GGA-PBE predicts that LiAlTi2O6 (space group P4/mmm) has a mass per unit volume of 3.369 g/cm³, an average nearest-neighbor distance ⟨dNN⟩ of 2.039 Å, an a of 3.844 Å, a c-axis lattice parameter of 7.527 Å and an average distance from the Li site to its 20 nearest neighbors of 3.051 Å.
GGA-PBE gives PtCo2GaAl2 (space group Cmmm) a mass per unit volume of 9.380 g/cm³, an average nearest-neighbor distance ⟨dNN⟩ of 2.509 Å, an a of 4.024 Å, a unit-cell parameter b of 11.86 Å, a c-axis lattice parameter of 3.240 Å and an average distance from the Co site to its 14 nearest neighbors of 2.727 Å.